Simulation summary

DFT-LDA predicts that a neutral Cu interstitial in Tl3SeI (P63/mmc) (30-atom cell) has a computed widest gap in the density of states around E_F of 0.761 eV and a computed energy gap between occupied and unoccupied states of 0.000 eV.
GGA-PBEsol gives a Va_Se[0] center (next to 3 Cd and 1 Pb) in PbCd3Se3Te (Pmm2, No. 25) (32-atom supercell, elemental reference states) a formation energy of 2.3 eV.